DFT results

r²SCAN gives a Zn atom (bonded to 4 O; 3.83 Å from the defect) at an O vacancy holding one H (charge -1; as H on metal; the missing O was bonded to 2 Ga and 1 Zn; nearest metals Ga at 1.6 Å, Zn at 1.7 Å, Ga at 2.1 Å, Ga at 3.1 Å and Zn at 3.5 Å) in amorphous InGaZnO4 quenched at 3 K/ps (remark: such values missed their lab check; a learned potential made the glass; it may ionize in a larger cell; metals trap two of the electrons, and in HSE06 such forms are almost never as stable as charge +1) a QCC C_Q for Zn-67 of 35.9 MHz and a quadrupolar asymmetry parameter η_Q of 0.51.